[harmonic phonons (r2SCAN+U, with PBEsol+U's Born charges)] AlCo₂LiO₄ (Pc): one-dimensional root-mean-square displacement of lithium at 0 K from r2SCAN+U = 0.0787 Å, r2SCAN+U mean force constant of Li = 78 N/m